Simulation summary

At the r2SCAN meta-GGA level, a (101̄1) slab of skutterudite Co₂Ge₃S₃ (without spin polarization) (remark: may be polar) shows a surface energy of 1.0 J/m². At the r2SCAN meta-GGA level, the (213) surface of Zn2BPN4 in I-4 (remark: may be polar) shows a surface energy of 2.2 J/m². At the r2SCAN+rVV10 level, a (111) slab of AlSbO₄ in No. 33 (remark: may be polar) shows a surface energy of 2.0 J/m². According to r2SCAN+rVV10, a (010) slab of orpiment (As₂S₃) has a surface energy of 0.2 J/m². According to r2SCAN meta-GGA, the (0001) surface of Ni2Sn in P63/mmc (no spin) (remark: perhaps lowered by a distortion) has a surface energy of 1.1 J/m². According to r2SCAN meta-GGA, a (110) slab of RbCuAu₄ in No. 65 has a surface energy of 0.7 J/m². At the r2SCAN meta-GGA level, a (011̄3) slab of Ti₄Be₂C₅ in No. 164 shows a surface energy of 1.8 J/m². At the r2SCAN meta-GGA level, the (001) surface of Cu3Ta4O12 in C2/m shows a surface energy of 0.5 J/m².